With GGA-PBEsol, we obtain for Cr1 Mo1 Pt6 [P4/mmm, no. 123] a density of states within about 0.2 eV of the Fermi level of 0.909 states/eV per atom, a spin polarisation near the Fermi level of 45.77 % and a largest spin moment on one atom of 3.115 μB.

With BEEF-vdW, we obtain for B11 TiAu [P4/nmm, no. 129] (ε_biax = +2% in the (001) plane) a density of states within about 0.2 eV of the Fermi level of 0.569 states/eV per atom, a mean Fermi velocity of 3.693 10⁵ m/s, an energy relative to the unstrained cell of 6.016 meV/atom and a mean in-plane stress, positive in tension of 2.937 GPa.

Calculations on Ba2 Fe1 O6 Pb1 [Fm-3m, no. 225] with vdW-DF-cx (remark: not the ground state) yield a density of states within about 0.2 eV of the Fermi level of 0.118 states/eV per atom, a spin polarisation near the Fermi level of -27.41 % and a largest spin moment on one atom of 2.636 μB.

Calculations on TaTi2Se6 [C2/m] (-3.6% biaxial strain in the (001) plane) with HSE06+D3(BJ) yield a density of states within about 0.2 eV of the Fermi level of 0.306 states/eV per atom, an energy relative to the unstrained cell of 16.29 meV/atom and a mean in-plane stress, positive in tension of -3.241 GPa.

With HISS, we obtain for Al2 Ba3 In4 [C2/m, no. 12] (at 6 GPa) a density of states within about 0.2 eV of the Fermi level of 0.336 states/eV per atom.

Calculations on Ni2In-type MnNiSi (at 6 GPa) with HISS yield a density of states within about 0.2 eV of the Fermi level of 0.218 states/eV per atom, a spin polarisation near the Fermi level of -15.20 % and a largest spin moment on one atom of 4.105 μB.

Calculations on Pd1 Sn2 Sr1 [Cmcm, no. 63] with rev-vdW-DF2 yield a density of states within about 0.2 eV of the Fermi level of 0.453 states/eV per atom.

Calculations on Co1 Ni5 Pt2 [I4/mmm, no. 139] with DFT-LDA yield a density of states within about 0.2 eV of the Fermi level of 1.460 states/eV per atom, a spin polarisation near the Fermi level of -62.25 % and a largest spin moment on one atom of 1.812 μB.

With WC, we obtain for TaC [P63/mmc] (started as NiAs type) a density of states within about 0.2 eV of the Fermi level of 0.403 states/eV per atom and a mean Fermi velocity of 4.747 10⁵ m/s.

With GGA-PBEsol, we obtain for Ba1 Bi1 S3 [P-1, no. 2] a density of states within about 0.2 eV of the Fermi level of 0.193 states/eV per atom.

With r2SCAN+SOC, we obtain for Nb3 W5 [Im-3m, no. 229] (ε_biax = -3.6% in the (001) plane) a density of states within about 0.2 eV of the Fermi level of 0.429 states/eV per atom.

With r2SCAN+D3(BJ), we obtain for 2Ha-TaSe2 (-1% strain applied along the [11-20] axis) a density of states within about 0.2 eV of the Fermi level of 0.776 states/eV per atom, an energy relative to the unstrained cell of 1.020 meV/atom and a uniaxial stress, positive in tension of -1.523 GPa.

Calculations on CsCl-type RuAl (ε_biax = -0.8% in the (110) plane) with DFT-LDA yield a density of states within about 0.2 eV of the Fermi level of 0.740 states/eV per atom, a mean Fermi velocity of 5.890 10⁵ m/s, an energy relative to the unstrained cell of 2.415 meV/atom and a mean in-plane stress, positive in tension of -3.719 GPa.

Calculations on Fe9 Ge1 [C2/m, no. 12] (+2.4% axial strain along [001] at fixed cross-section) with GGA-PBEsol (remark: doubtful) yield a density of states within about 0.2 eV of the Fermi level of 0.787 states/eV per atom.

With PBEsol+SOC, we obtain for Te1 Ti1 [P-6m2, no. 187] a density of states within about 0.2 eV of the Fermi level of 0.345 states/eV per atom and a mean Fermi velocity of 1.905 10⁵ m/s.

With r2SCAN-L, we obtain for Au3 Pt4 [R3, no. 146] (using the Pt4Cu3 cell parameters) a density of states within about 0.2 eV of the Fermi level of 0.762 states/eV per atom.